Relaxed structures from a DFT study of these cases:
- C on O's site with added H near the interface of amorphous SiO2 on amorphous InGaZnO4
- C on O's site near the interface of amorphous SiO2 on amorphous InGaZnO4

They can include metastable forms and reference structures, such as a clean host or a free molecule. Learned potentials proposed many of the starting structures, and made any amorphous part.

A periodic cell (CGa20In20O149Si35Zn20, charge +2), relaxed in r2SCAN:
245
Lattice="11 0 0 0 11 0 0 0 26.3236" pbc="T T T"
Si 9.298 10.094 0.096
O 7.6 9.963 0.165
O 4.696 10.267 0.222
O 6.721 1.908 0.371
O 9.723 0.553 0.505
O 1.55 7.477 0.515
O 4.654 3.732 0.64
Zn 0.45 5.803 0.596
Ga 6.291 0.178 0.722
Zn 8.818 2.16 0.673
O 2.154 2.501 0.798
O 2.01 10.405 0.824
In 5.415 5.788 0.893
O 9.537 6.011 1.033
O 10.007 9.033 1.135
O 6.642 7.466 1.165
Ga 0.932 8.778 1.849
In 8.641 7.59 1.907
Zn 3.043 3.9 1.987
In 1.885 1.01 2.22
O 9.104 3.245 2.24
O 1.119 4.767 2.201
O 6.118 10.879 2.503
Zn 4.644 9.454 2.553
O 4.369 5.446 2.691
O 2.732 8.495 2.782
Ga 10.755 3.646 2.877
O 0.003 7.528 3.076
O 6.099 2.914 3.203
O 0.75 10.283 3.177
O 3.536 10.986 3.28
O 0.546 2.085 3.426
O 3.245 2.607 3.477
Zn 7.936 2.518 3.551
Zn 3.738 7.061 3.67
O 8.234 8.613 3.684
Ga 5.64 4.584 3.784
O 7.109 5.703 3.903
Zn 0.878 5.972 3.859
Zn 7.455 10.356 3.856
In 5.067 1.278 3.966
O 5.189 8.32 4.13
Ga 2.311 9.845 4.099
O 8.634 0.855 4.296
O 10.447 4.591 4.504
In 10.715 0.637 4.709
Zn 6.886 7.489 4.77
In 10.05 8.239 4.791
O 2.5 6.204 4.911
Ga 2.62 2.269 5.17
In 8.501 5.017 5.35
O 6.204 10.994 5.268
O 1.843 0.624 5.421
O 4.899 4.7 5.485
O 7.396 3.227 5.626
O 2.783 9.07 5.665
Zn 5.073 9.42 5.833
O 10.705 9.861 5.818
O 4.34 1.994 5.946
O 8.7 7.024 5.889
O 0.316 7.046 6.111
Ga 3.228 5.013 6.208
O 1.948 3.62 6.292
Zn 10.939 3.685 6.281
In 7.976 1.264 6.389
O 10.183 1.898 6.355
Ga 2.031 7.577 6.454
Ga 5.728 3.54 6.733
O 6.26 7.997 6.741
In 2.106 10.542 7.219
O 9.542 4.798 7.27
O 3.296 6.474 7.358
O 8.222 10.473 7.437
Ga 10.109 6.651 7.486
O 4.343 10.228 7.51
Ga 4.632 1.048 7.644
O 6.244 1.919 7.668
Zn 10.098 9.878 7.672
O 6.612 4.922 7.774
Zn 5.397 6.579 7.8
Ga 7.6 8.756 7.763
O 4.09 3.99 7.944
O 1.768 8.633 8.134
O 2.881 1.316 8.315
O 9.302 8.128 8.302
O 0.448 0.03 8.438
Zn 10.466 1.701 8.354
O 8.563 2.201 8.501
Ga 2.516 3.116 8.469
Ga 8.064 4.032 8.592
O 0.684 3.253 8.775
O 0.548 6.172 8.756
In 2.462 6.991 9.345
O 4.588 7.617 9.339
Ga 6.987 1.469 9.531
O 6.887 8.997 9.479
Ga 10.921 4.695 9.615
In 4.872 9.664 9.568
O 5.19 0.742 9.683
O 9.096 4.955 9.818
Zn 5.001 4.159 9.886
Zn 1.049 9.661 9.882
O 6.757 3.281 10.094
O 3.225 3.146 10.312
O 3.007 10.068 10.617
O 10.31 10.173 10.639
In 3.157 1.121 10.723
O 3.664 5.697 10.69
In 8.431 9.386 10.761
O 7.705 0.602 11.044
O 6.449 5.845 10.95
Ga 5.04 6.924 11.044
O 1.546 8.043 10.999
O 9.707 2.392 11.194
Ga 8.227 5.788 11.247
O 0.628 4.966 11.357
O 9.19 7.334 11.453
Ga 10.48 0.775 11.556
Zn 2.55 4.399 11.611
O 1.259 1.237 11.715
In 7.715 2.817 12.019
In 0.201 6.966 12.105
O 4.78 8.418 12.079
Zn 10.519 3.696 12.383
O 8.707 4.637 12.616
In 2.746 8.964 12.643
O 7.54 9.207 12.675
O 3.639 1.034 12.812
O 5.708 2.732 12.791
Zn 7.922 0.145 13.146
O 9.906 10.886 13.192
O 2.115 6.978 13.371
O 5.992 0.08 13.498
Si 5.063 1.4 13.529
O 2.826 4.366 13.535
Zn 8.52 7.793 13.479
Ga 5.747 9.207 13.511
O 10.499 8.253 13.586
In 1.742 1.296 13.813
O 10.915 2.422 13.797
O 1.307 10.149 13.817
O 8.272 1.952 13.936
O 0.417 5.263 14.124
Si 10.731 9.769 14.064
Si 2.053 5.637 14.245
O 3.984 9.393 14.418
O 5.332 5.788 14.472
In 4.686 3.917 14.554
C 8.67 6.22 14.628
Si 9.619 2.298 14.779
O 6.491 8.149 14.811
O 4.709 1.966 14.996
Si 10.141 5.194 15.165
O 7.739 5.9 15.446
Si 6.229 6.709 15.419
O 9.507 3.765 15.455
O 10.067 9.789 15.559
O 1.971 2.034 15.693
O 2.69 5.725 15.729
O 9.887 1.299 16.004
Si 3.935 9.756 16.021
O 2.643 10.625 16.434
O 5.29 10.559 16.352
O 10.692 5.861 16.492
O 7.799 10.866 16.623
Si 9.414 10.872 16.59
O 4.24 3.962 16.888
O 3.936 8.426 16.937
Si 2.312 1.136 16.977
O 5.94 6.733 16.992
Si 3.086 5.13 17.201
Si 6.38 0.263 17.296
O 6.138 1.883 17.355
Si 4.803 2.671 17.846
O 1.687 4.625 17.828
O 3.573 1.654 17.872
Si 0.264 5.441 17.93
Si 4.779 7.436 17.891
O 1.11 1.114 18.046
O 9.968 10.642 18.082
O 3.755 6.202 18.194
O 0.486 6.9 18.557
O 10.213 4.506 18.689
O 6.264 10.684 18.81
Si 10.878 0.663 18.961
O 5.496 8.165 19.149
O 9.941 1.937 19.339
O 5.168 3.327 19.269
O 2.489 8.083 19.812
Si 10.139 3.432 19.897
Si 5.673 9.637 19.885
Si 1.068 7.326 19.982
O 0.405 10.95 20.299
O 4.17 9.998 20.385
O 2.992 3.948 20.51
Si 4.592 3.93 20.648
O 0.514 3.454 20.735
O 0.066 8.355 20.71
O 8.915 3.906 20.849
O 5.079 5.465 20.84
O 1.257 5.979 20.835
Si 3.226 8.862 21.036
Si 1.649 4.468 21.219
O 6.547 9.664 21.244
Si 0.534 9.765 21.376
O 5.019 3.046 21.924
O 4.035 7.742 21.895
O 2.07 9.597 21.891
Si 4.943 6.425 22.137
Si 8.742 3.871 22.449
O 6.446 6.879 22.482
O 10.622 10.05 22.648
O 5.884 0.781 22.789
O 7.491 2.939 22.812
O 1.845 4.511 22.814
O 8.858 8.041 22.85
Si 6.559 10.305 22.764
Si 5.993 2.368 23.015
O 10.129 3.371 23.099
O 8.515 5.37 23.114
O 8.122 10.566 23.118
O 4.299 5.508 23.336
Si 7.838 6.863 23.261
Si 9.312 9.523 23.391
O 5.889 9.346 23.863
Si 2.863 5.016 23.95
O 5.545 2.763 24.53
Si 10.58 3.418 24.659
O 2.317 6.358 24.694
O 0.742 2.322 24.894
O 2.954 3.715 24.924
O 7.595 6.962 24.872
O 9.662 9.491 24.962
O 2.833 9.082 25.099
O 3.001 0.913 25.209
O 10.921 4.922 25.21
O 9.154 3.175 25.427
Si 2.245 2.357 25.504
In 6.17 8.44 25.648
In 8.702 5.266 25.659
Si 2.74 7.559 25.698
Si 3.118 10.451 25.951
Si 5.886 3.187 26.055
O 6.806 4.55 26.149
O 4.295 7.246 26.166

A periodic cell (CGa20In20O149Si35Zn20, charge +2), relaxed in r2SCAN:
245
Lattice="11 0 0 0 11 0 0 0 26.3236" pbc="T T T"
Si 9.241 10.126 0.107
O 7.546 10.001 0.211
O 4.593 10.324 0.327
O 6.68 1.944 0.436
O 9.687 0.58 0.51
O 4.59 3.774 0.605
Zn 0.431 5.808 0.589
O 1.519 7.5 0.55
Zn 8.79 2.195 0.701
Ga 6.236 0.213 0.751
O 2.04 2.58 0.763
O 1.9 10.453 0.825
In 5.393 5.82 0.887
O 9.535 6.005 1.075
O 9.964 9.061 1.139
O 6.716 7.43 1.153
Zn 2.986 3.966 1.948
Ga 0.84 8.852 1.868
In 8.689 7.587 2.009
In 1.777 1.091 2.198
O 9.115 3.213 2.301
O 1.06 4.841 2.275
Zn 4.486 9.571 2.462
O 6.065 10.95 2.535
O 4.339 5.522 2.685
O 2.523 8.576 2.839
Ga 10.696 3.743 2.996
O 6.077 3.021 3.211
O 10.821 7.61 3.156
O 0.641 10.425 3.179
O 3.425 0.058 3.254
O 3.222 2.67 3.396
O 0.602 2.233 3.612
Zn 7.901 2.612 3.639
Zn 3.587 7.126 3.607
Ga 5.594 4.671 3.804
O 8.15 8.637 3.782
In 4.994 1.364 3.89
Zn 0.754 6.068 3.92
Zn 7.359 10.41 3.923
O 7.084 5.783 4.021
O 5.029 8.416 3.994
Ga 2.194 9.966 4.159
O 8.576 0.891 4.334
O 10.283 4.712 4.602
Zn 6.657 7.577 4.648
In 10.655 0.684 4.751
O 2.419 6.274 4.915
In 9.944 8.313 4.935
Ga 2.462 2.346 5.042
O 6.045 0.073 5.279
O 1.842 0.65 5.434
O 4.852 4.805 5.496
In 8.33 5.173 5.614
O 7.351 3.26 5.655
O 2.747 9.111 5.685
O 4.266 2.128 5.837
Zn 4.939 9.449 5.779
O 10.859 9.883 5.853
O 1.872 3.674 6.228
Ga 3.152 5.049 6.19
O 0.257 7.08 6.193
O 8.641 7.219 6.248
Zn 10.862 3.759 6.327
In 7.932 1.295 6.427
O 10.137 1.949 6.384
Ga 1.987 7.623 6.484
O 6.129 8.006 6.608
Ga 5.667 3.581 6.717
O 8.295 10.319 7.037
In 2.042 10.564 7.264
Ga 4.556 1.059 7.361
O 9.484 4.873 7.424
O 3.205 6.477 7.384
Ga 7.638 8.652 7.549
O 4.31 10.255 7.507
O 6.145 1.899 7.683
O 6.646 4.986 7.671
Zn 5.313 6.627 7.744
Ga 10.15 6.723 7.659
Zn 10.101 9.941 7.68
O 4.063 4.012 7.905
O 1.715 8.648 8.194
O 2.914 1.326 8.258
Zn 10.43 1.736 8.377
O 0.409 0.075 8.5
O 8.504 2.206 8.507
Ga 2.509 3.099 8.481
O 9.349 8.22 8.522
O 0.67 3.271 8.74
Ga 8.032 4.075 8.65
O 0.514 6.156 8.866
O 4.556 7.69 9.28
O 6.956 9.133 9.264
In 2.435 7 9.414
Ga 6.871 1.519 9.548
In 4.918 9.711 9.536
Zn 4.956 4.181 9.81
Ga 10.971 4.647 9.751
O 5.21 0.726 9.91
O 6.725 3.384 10.015
Zn 1.063 9.64 9.973
O 9.114 4.727 10.08
O 3.228 3.134 10.28
In 8.613 9.073 10.53
O 3.806 5.699 10.628
O 2.984 10.074 10.628
O 6.628 6.138 10.671
O 10.35 10.167 10.741
In 3.246 1.127 10.797
O 7.864 0.832 10.994
Ga 5.108 7.003 10.959
O 1.52 7.96 11.122
Ga 8.264 5.868 11.29
O 10.012 2.454 11.419
O 0.875 4.893 11.352
O 9.374 7.251 11.573
Ga 10.611 0.712 11.713
Zn 2.811 4.379 11.705
In 7.995 2.809 11.819
O 1.394 1.12 11.866
O 4.824 8.519 11.963
O 7.553 9.23 12.398
In 0.45 6.751 12.478
Zn 0.109 3.581 12.592
In 2.776 8.956 12.63
O 6.112 2.824 12.718
Zn 7.99 0.146 12.914
O 3.791 1.367 12.871
O 8.299 4.772 12.855
O 6.091 0.231 13.33
Ga 5.77 9.412 13.326
O 9.909 10.828 13.325
Zn 8.571 7.989 13.428
Si 5.268 1.644 13.482
O 3.178 4.437 13.504
O 2.455 7 13.467
O 10.474 8.169 13.727
O 10.883 5.173 13.789
O 1.316 10.057 13.911
In 1.973 1.164 13.963
O 0.136 2.228 13.951
O 8.433 2.022 14.062
C 8.162 5.141 14.236
Si 3.375 5.856 14.207
O 4.989 6.327 14.171
Si 10.747 9.695 14.197
O 7.604 6.426 14.293
O 4.03 9.611 14.318
O 6.514 8.521 14.741
Si 9.843 2.145 14.912
In 6.806 3.456 14.861
O 5.252 2.182 14.998
Si 6.185 6.992 15.046
Si 9.913 5.023 15.071
O 9.757 3.553 15.7
O 10.075 9.641 15.686
O 2.233 1.838 15.831
O 3.036 5.786 15.77
Si 4.074 9.75 15.966
O 10.087 1.111 16.094
O 10.461 5.904 16.296
O 5.348 10.662 16.332
O 6.17 6.64 16.626
O 2.739 10.411 16.583
O 4.258 8.32 16.689
Si 9.474 10.755 16.706
O 7.87 10.899 16.661
Si 2.458 0.935 17.129
O 4.188 3.829 17.157
Si 3.223 5.135 17.225
Si 6.443 0.298 17.316
O 6.229 1.926 17.425
O 1.687 4.902 17.715
Si 0.179 5.548 17.723
Si 5.08 7.341 17.683
O 3.728 1.412 18.031
Si 4.824 2.586 17.992
O 1.218 0.948 18.151
O 4.056 6.186 18.163
O 9.999 10.562 18.211
O 0.248 7.008 18.406
O 10.248 4.53 18.56
O 6.347 10.688 18.811
O 5.799 8.113 18.925
Si 10.912 0.644 19.024
O 10.005 1.974 19.225
O 5.216 3.118 19.464
O 2.379 8.02 19.622
Si 10.186 3.475 19.785
Si 0.91 7.366 19.819
Si 5.759 9.542 19.777
O 4.197 9.794 20.12
O 0.335 0.054 20.457
O 3.014 4.138 20.463
O 0.001 8.438 20.607
O 0.545 3.48 20.662
Si 4.584 3.876 20.725
O 8.949 3.908 20.748
O 1.076 6.018 20.68
Si 3.204 8.738 20.818
O 5.268 5.334 20.919
Si 1.616 4.575 21.133
O 6.498 9.606 21.219
Si 0.556 9.757 21.379
O 4.003 7.612 21.678
O 2.128 9.528 21.735
O 4.8 2.995 22.062
Si 4.967 6.389 22.105
Si 8.694 3.884 22.338
O 6.407 6.97 22.517
O 7.388 3.006 22.664
O 1.805 4.676 22.735
Si 6.602 10.298 22.712
O 5.923 0.772 22.753
O 8.873 8.029 22.839
O 10.752 9.922 22.752
Si 5.944 2.359 23.009
O 8.476 5.382 22.985
O 8.194 10.559 22.96
O 10.042 3.364 23.066
Si 7.837 6.859 23.221
O 4.28 5.55 23.339
Si 9.338 9.505 23.371
Si 2.829 5.06 23.912
O 5.982 9.399 23.898
O 5.581 2.728 24.555
Si 10.499 3.427 24.621
O 2.316 6.365 24.748
O 0.671 2.336 24.846
O 2.892 3.718 24.838
O 7.617 6.927 24.843
O 9.549 9.511 24.97
O 2.792 9.112 25.132
O 2.937 0.944 25.226
O 10.86 4.928 25.193
O 9.088 3.185 25.423
Si 2.168 2.392 25.467
In 6.249 8.422 25.645
In 8.677 5.282 25.701
Si 2.719 7.587 25.737
Si 3.039 10.489 25.98
Si 5.856 3.204 26.073
O 6.777 4.563 26.18
O 4.288 7.316 26.212

A periodic cell (CGa20In20O149Si35Zn20, charge +1, net moment 1 μB), relaxed in r2SCAN:
245
Lattice="11 0 0 0 11 0 0 0 26.3236" pbc="T T T"
Si 9.324 10.113 0.108
O 4.737 10.312 0.086
O 7.629 9.998 0.162
O 6.714 1.919 0.371
O 9.765 0.58 0.471
O 1.546 7.496 0.526
Zn 8.837 2.178 0.587
O 4.644 3.785 0.56
Zn 0.466 5.796 0.569
Ga 6.279 0.186 0.718
O 2.152 2.522 0.727
O 2.089 10.443 0.828
In 5.407 5.825 0.944
O 9.566 6.045 0.992
O 6.65 7.495 1.146
O 10.004 9.058 1.169
In 8.643 7.584 1.896
Ga 0.911 8.742 1.903
Zn 3.011 3.89 1.974
In 1.909 1.026 2.201
O 9.061 3.278 2.151
O 1.086 4.76 2.183
O 6.056 10.813 2.482
O 4.299 5.426 2.691
Zn 4.619 9.401 2.676
Ga 10.704 3.641 2.841
O 2.706 8.472 2.831
O 5.993 2.864 3.148
O 10.957 7.509 3.103
O 0.721 10.254 3.172
O 0.469 2.048 3.326
O 3.152 2.534 3.437
Zn 7.86 2.551 3.437
O 3.518 10.94 3.352
O 8.153 8.551 3.659
Ga 5.558 4.526 3.788
Zn 3.659 7.012 3.752
Zn 7.455 10.319 3.796
O 7.011 5.655 3.901
Zn 0.82 5.938 3.878
In 5.05 1.225 4.017
O 8.559 0.885 4.159
O 5.123 8.255 4.246
Ga 2.255 9.845 4.153
O 10.371 4.577 4.464
In 10.634 0.624 4.622
Zn 6.842 7.435 4.838
In 9.954 8.205 4.805
O 2.414 6.158 4.963
Ga 2.533 2.187 5.157
O 6.245 10.91 5.261
O 1.708 0.543 5.432
In 8.409 4.96 5.36
O 7.314 3.17 5.545
O 4.776 4.56 5.456
O 2.578 9.024 5.722
O 10.131 9.963 5.788
O 4.214 1.837 5.928
O 8.605 6.965 5.862
Zn 5.08 9.374 5.926
O 0.21 7.097 6.148
O 1.858 3.569 6.208
In 7.952 1.214 6.277
O 10.125 1.889 6.26
Zn 10.885 3.685 6.258
Ga 3.154 4.94 6.268
Ga 1.946 7.507 6.536
Ga 5.66 3.491 6.739
O 6.218 7.969 6.876
O 9.485 4.777 7.252
In 2.046 10.489 7.295
O 3.181 6.4 7.421
O 6.175 1.813 7.523
Ga 10.006 6.634 7.505
O 4.247 10.129 7.53
Ga 4.556 0.944 7.682
O 6.586 4.906 7.652
Zn 9.915 9.928 7.713
O 7.915 10.636 7.808
O 4.019 3.916 7.913
Zn 5.385 6.537 8.016
Ga 7.467 8.781 7.953
O 1.676 8.584 8.231
Zn 10.469 1.714 8.273
O 9.208 8.159 8.275
O 2.81 1.258 8.354
O 8.576 2.182 8.382
O 0.326 10.985 8.441
Ga 2.497 3.063 8.57
Ga 7.974 3.97 8.555
O 0.66 3.253 8.759
O 0.408 6.158 8.773
Ga 7.063 1.116 9.172
In 2.347 6.901 9.436
O 4.459 7.523 9.469
O 5.169 0.593 9.613
Ga 10.841 4.662 9.654
O 6.836 8.826 9.684
O 6.689 3.096 9.812
O 8.994 4.862 9.838
In 4.8 9.53 9.764
Zn 0.943 9.512 9.923
Zn 5.005 4.107 10.012
O 3.232 3.067 10.367
O 3.461 5.595 10.701
O 6.276 5.742 10.667
O 2.835 10.05 10.67
O 7.736 0.443 10.808
In 3.143 1.067 10.803
O 10.303 10.051 10.794
In 8.388 9.296 10.95
O 9.801 2.3 11.23
O 1.416 7.922 11.151
Ga 8.007 5.621 11.26
Ga 4.865 6.753 11.3
O 0.547 4.859 11.362
In 7.745 2.462 11.524
Ga 10.526 0.682 11.637
Zn 2.437 4.264 11.722
O 8.963 7.13 11.733
O 1.262 1.244 11.832
O 4.746 8.616 11.936
In 0.229 6.79 12.42
O 5.885 2.565 12.499
Zn 10.312 3.746 12.503
O 8.235 4.272 12.518
In 2.662 8.983 12.676
O 3.624 1.158 12.92
O 7.54 9.24 12.895
O 4.787 6.178 13.117
O 9.845 10.92 13.312
O 5.946 0.105 13.469
Si 5.1 1.508 13.496
Ga 5.646 9.248 13.465
Zn 7.89 0.105 13.553
O 2.777 4.419 13.599
O 2.269 7.043 13.587
Zn 8.442 7.718 13.632
O 10.373 8.265 13.714
O 10.555 5.354 13.769
Si 3.379 5.876 13.836
In 1.728 1.417 13.895
O 10.855 2.483 13.947
O 1.257 10.178 13.852
Si 10.704 9.782 14.148
O 8.214 1.958 14.199
In 6.708 3.561 14.319
O 3.934 9.456 14.462
O 6.19 8.049 14.744
O 5.177 2.271 14.894
O 8.295 6.13 14.89
Si 9.617 2.359 14.963
C 7.041 5.492 15.031
Si 9.756 5.308 15.137
O 4.105 6.038 15.508
Si 5.801 6.714 15.506
O 9.299 3.834 15.583
O 10.153 9.867 15.684
O 2.078 2.06 15.766
Si 3.984 9.824 16.056
O 9.934 1.392 16.198
O 10.55 6.025 16.317
O 5.351 10.653 16.316
O 2.699 10.664 16.529
O 7.873 10.848 16.654
Si 9.49 10.925 16.711
Si 2.426 1.185 17.05
O 4.504 4.006 17.021
O 1.953 5.067 16.971
Si 3.548 5.288 16.997
O 6.055 6.947 17.09
O 4.037 8.557 17.063
Si 6.447 0.291 17.3
O 6.294 1.911 17.386
Si 0.513 5.634 17.545
O 3.724 1.687 17.901
Si 4.963 2.706 17.895
Si 4.881 7.571 18.025
O 1.242 1.171 18.144
O 3.898 6.28 18.224
O 10.034 10.722 18.207
O 0.754 7.038 18.295
O 10.745 4.561 18.483
O 6.307 10.712 18.809
Si 10.966 0.781 19.022
O 10.059 2.104 19.284
O 5.585 8.231 19.318
O 5.355 3.258 19.369
O 2.643 8.2 19.734
Si 10.38 3.611 19.754
Si 1.21 7.438 19.779
Si 5.773 9.734 19.968
O 0.432 0.106 20.403
O 3.103 4.076 20.366
O 0.178 8.465 20.488
O 4.284 10.088 20.508
Si 4.683 3.955 20.649
O 1.332 6.079 20.63
O 0.668 3.535 20.712
O 9.146 4.183 20.662
O 5.199 5.478 20.88
Si 3.311 8.914 21.038
Si 1.78 4.61 21.108
Si 0.594 9.803 21.33
O 6.705 9.813 21.276
O 4.05 7.744 21.889
O 2.118 9.61 21.861
O 4.955 3.088 21.983
Si 5.011 6.469 22.146
Si 8.831 4.014 22.249
O 6.49 7.005 22.45
O 7.53 3.092 22.477
O 10.712 9.978 22.641
O 1.981 4.716 22.695
O 6.025 0.895 22.84
Si 6.687 10.416 22.81
O 8.894 8.104 22.852
Si 6.097 2.495 22.962
O 10.151 3.446 22.986
O 8.562 5.458 22.996
Si 7.876 6.923 23.233
O 8.25 10.657 23.182
O 4.407 5.587 23.39
Si 9.393 9.552 23.421
Si 2.947 5.066 23.927
O 5.994 9.423 23.858
O 5.782 2.954 24.488
Si 10.562 3.449 24.561
O 2.362 6.347 24.743
O 0.734 2.365 24.808
O 2.978 3.695 24.8
O 7.604 6.958 24.841
O 9.733 9.486 24.99
O 2.979 0.925 25.135
O 2.822 9.094 25.088
O 10.901 4.939 25.16
O 9.124 3.18 25.304
Si 2.237 2.374 25.433
In 8.711 5.28 25.641
In 6.179 8.476 25.642
Si 2.75 7.585 25.722
Si 3.141 10.482 25.91
Si 5.945 3.248 26.073
O 4.304 7.298 26.201
O 6.881 4.579 26.321

A periodic cell (CGa20In20O149Si35Zn20, charge -1, net moment 1 μB), relaxed in r2SCAN:
245
Lattice="11 0 0 0 11 0 0 0 26.3236" pbc="T T T"
O 6.853 4.553 0.011
O 7.616 9.974 0.119
Si 9.311 10.073 0.086
O 4.735 10.312 0.063
O 9.751 0.549 0.415
O 6.713 1.894 0.389
O 1.53 7.479 0.513
Zn 8.834 2.145 0.625
O 4.617 3.743 0.582
Zn 0.445 5.78 0.6
Ga 6.284 0.156 0.722
O 2.128 2.496 0.73
O 2.085 10.43 0.806
In 5.389 5.813 0.956
O 9.546 6.024 1.013
O 6.632 7.49 1.162
O 9.982 9.031 1.16
In 8.63 7.565 1.941
Ga 0.922 8.716 1.914
Zn 3.003 3.875 1.981
In 1.917 0.995 2.212
O 9.065 3.234 2.188
O 1.082 4.734 2.191
O 6.095 10.774 2.484
O 4.311 5.394 2.699
Zn 4.659 9.356 2.697
O 2.715 8.443 2.828
Ga 10.713 3.607 2.87
O 10.963 7.474 3.09
O 0.754 10.242 3.145
O 6.038 2.844 3.157
O 0.471 2.012 3.337
O 3.543 10.91 3.311
O 3.172 2.522 3.431
Zn 7.894 2.482 3.501
Zn 3.684 6.99 3.749
O 8.182 8.538 3.719
Ga 5.596 4.512 3.785
O 7.058 5.636 3.91
Zn 0.828 5.912 3.908
Zn 7.431 10.283 3.877
In 5.069 1.198 3.991
O 8.592 0.812 4.237
O 5.161 8.207 4.247
Ga 2.278 9.828 4.151
O 10.403 4.529 4.505
In 10.676 0.594 4.673
In 9.992 8.175 4.82
O 2.446 6.134 4.946
Zn 6.854 7.391 4.897
Ga 2.604 2.209 5.167
O 6.178 10.88 5.281
O 1.804 0.557 5.39
In 8.442 4.938 5.379
O 4.817 4.582 5.453
O 7.331 3.138 5.581
O 2.708 8.998 5.708
O 10.675 9.82 5.789
O 4.309 1.89 5.913
O 8.636 6.952 5.904
Zn 5.048 9.298 5.957
O 0.234 6.99 6.124
O 10.14 1.86 6.306
O 1.922 3.553 6.274
Zn 10.923 3.647 6.322
Ga 3.208 4.978 6.281
In 7.952 1.216 6.359
Ga 1.94 7.516 6.522
Ga 5.685 3.494 6.734
O 6.235 7.911 6.919
In 2.055 10.48 7.243
O 9.492 4.739 7.288
O 3.08 6.382 7.449
O 8.236 10.452 7.404
Ga 10.039 6.604 7.524
Ga 4.575 0.955 7.641
O 6.196 1.812 7.636
O 4.3 10.136 7.581
O 6.65 4.891 7.66
Zn 10.096 9.806 7.66
Ga 7.557 8.801 7.836
O 4.064 3.894 7.9
O 2.827 1.248 8.232
O 1.642 8.601 8.19
Zn 10.423 1.64 8.314
O 9.246 8.103 8.331
Ga 2.453 3.026 8.435
Zn 5.709 6.588 8.357
O 0.392 10.991 8.444
O 8.543 2.15 8.49
Ga 8.033 3.982 8.563
O 0.615 3.223 8.705
O 0.409 6.133 8.785
In 2.346 6.914 9.408
Ga 6.9 1.413 9.469
O 4.399 7.627 9.501
O 6.872 9.107 9.54
O 5.119 0.694 9.727
Ga 10.853 4.626 9.655
In 4.799 9.606 9.734
Zn 4.907 4.083 9.826
O 6.698 3.28 9.904
O 9.013 4.85 9.903
Zn 0.997 9.593 9.939
O 3.173 3.042 10.239
O 6.364 6.161 10.406
O 3.606 5.546 10.596
O 10.321 10.227 10.716
In 8.449 9.364 10.841
O 2.882 10.11 10.753
In 3.202 1.124 10.921
O 7.772 0.654 10.978
Ga 8.02 5.861 11.132
O 1.456 7.973 11.093
O 9.885 2.525 11.316
O 0.68 4.919 11.278
Ga 4.853 6.782 11.306
O 9.102 7.293 11.528
Ga 10.546 0.824 11.622
Zn 2.535 4.257 11.595
In 7.856 2.755 11.742
O 1.28 1.42 11.879
O 4.767 8.526 12.082
O 5.773 2.604 12.284
In 0.252 6.812 12.338
O 7.709 4.699 12.522
Zn 10.869 3.687 12.588
In 2.682 8.97 12.715
O 7.516 9.25 12.764
O 3.667 1.229 13.017
O 4.67 5.84 13.12
Zn 7.883 0.198 13.168
O 9.879 10.984 13.221
O 2.254 6.957 13.447
Si 5.179 1.652 13.488
O 2.538 4.279 13.483
Zn 8.554 7.749 13.472
O 5.963 0.208 13.558
O 10.452 5.339 13.602
O 10.494 8.361 13.58
Ga 5.697 9.321 13.552
O 8.245 2.047 13.825
In 6.054 4.324 13.789
O 1.302 10.271 13.841
Si 3.19 5.701 13.911
In 1.785 1.471 13.964
O 10.905 2.486 14.103
Si 10.736 9.87 14.066
O 3.911 9.457 14.478
O 5.292 2.652 14.744
Si 9.455 2.433 14.843
C 8.374 6.557 15.025
O 6.244 8.426 15.048
Si 9.746 5.365 15.069
O 6.909 5.73 15.082
O 9.12 3.913 15.409
O 3.542 5.746 15.51
O 10.133 9.948 15.584
O 2.261 1.996 15.835
Si 6.93 7.223 15.794
O 9.593 1.459 16.122
O 10.906 5.715 16.138
Si 3.989 9.778 16.078
O 5.245 10.776 16.294
Si 9.386 10.943 16.619
O 2.675 10.54 16.65
O 7.792 10.683 16.692
Si 3.513 5.145 17.017
Si 2.476 1.095 17.126
O 4.504 3.882 17.068
O 4.202 8.516 17.064
Si 6.398 0.235 17.306
O 6.478 7.144 17.326
O 6.313 1.848 17.447
O 1.995 4.813 17.487
Si 0.51 5.462 17.593
O 3.755 1.569 18.023
Si 4.975 2.625 17.954
Si 5.045 7.517 17.999
O 1.216 1.185 18.136
O 4.13 6.195 18.1
O 10.017 10.731 18.087
O 0.609 6.938 18.267
O 10.539 4.515 18.488
O 6.206 10.605 18.793
Si 10.928 0.74 18.967
O 10.001 2.03 19.304
O 5.354 3.172 19.439
O 5.501 8.147 19.427
Si 1.109 7.361 19.728
O 2.542 8.125 19.678
Si 10.288 3.547 19.759
Si 5.681 9.674 19.987
O 0.385 0.006 20.324
O 3.071 4.013 20.411
O 0.071 8.377 20.451
O 4.183 10.027 20.513
O 1.278 6.02 20.604
O 0.608 3.496 20.685
Si 4.652 3.892 20.682
O 9.064 4.091 20.693
O 5.181 5.412 20.89
Si 3.218 8.822 20.986
Si 1.727 4.558 21.099
Si 0.506 9.718 21.274
O 6.621 9.812 21.288
O 2.017 9.497 21.825
O 3.959 7.663 21.853
O 4.907 3.045 22.033
Si 4.955 6.422 22.131
Si 8.772 3.954 22.28
O 7.488 3.015 22.534
O 6.424 6.976 22.458
O 10.614 9.944 22.573
O 1.908 4.684 22.692
O 8.834 8.053 22.846
Si 6.613 10.371 22.83
O 5.953 0.848 22.901
Si 6.043 2.447 23.011
O 10.109 3.416 23.01
O 8.49 5.41 22.99
Si 7.812 6.875 23.237
O 8.178 10.602 23.205
O 4.35 5.542 23.375
Si 9.334 9.504 23.407
Si 2.886 5.046 23.915
O 5.923 9.357 23.854
O 5.734 2.92 24.528
Si 10.534 3.431 24.583
O 2.32 6.349 24.709
O 0.706 2.343 24.813
O 2.931 3.689 24.807
O 7.561 6.915 24.845
O 9.725 9.439 24.965
O 2.961 0.915 25.118
O 2.818 9.08 25.075
O 10.879 4.921 25.169
O 9.104 3.162 25.338
Si 2.211 2.355 25.44
In 8.685 5.261 25.674
Si 2.728 7.569 25.706
In 6.147 8.451 25.655
Si 3.136 10.471 25.898
Si 5.922 3.216 26.109
O 4.279 7.261 26.18
